DFT results

Formula; Symmetry; Case; Functional; Remark; Result
FeAl6; Cmcm; Na-on-Al substitution (Na_{Al}) (site 2 of 3), 1 in 24; DFT (r2SCAN); doubtful: the result may have an error that comes from the set-up or the analysis; average distance from the dopant site to its 11 nearest neighbors 2.827 angstrom
SrH2O2; Pnma; Sc substituting for Sr, 1 in 8; hybrid DFT (HSE06); -; "average distance from the dopant site to its 11 nearest neighbors 2.363 angstrom; change in cell volume per atom 4.490 %"
Ni2In3; P-3m1; Zr substituting for In (11-fold site), 1 in 27; DFT (r2SCAN); -; "average distance from the dopant site to its 11 nearest neighbors 2.881 angstrom; change in cell volume per atom 0.335 %"
TiIrGa5; P4/mmm; Hg substituting for Ga (11-fold site), 1 in 20; DFT (r2SCAN); -; "average distance from the dopant site to its 11 nearest neighbors 2.906 angstrom; change in cell volume per atom 2.397 %"
Pd2In3; P-3m1; Tl substituting for In (11-fold site), 1 in 27; DFT (r2SCAN); -; "average distance from the dopant site to its 11 nearest neighbors 3.061 angstrom; change in cell volume per atom 0.351 %"